First-principles data

TiTc [Pm-3m, No. 221] by r²SCAN => calculated band gap E_g 0.00 eV
Ta2WSb [P4/nmm] by r²SCAN => volume per atom 20.0 Å³/atom
Ce7Cu2O16 [Fddd, No. 70] by r2SCAN+U => B_0 177 GPa
PbIn2O5(110) [Cmcm, No. 63] by r²SCAN => surface formation energy 0.74 J/m2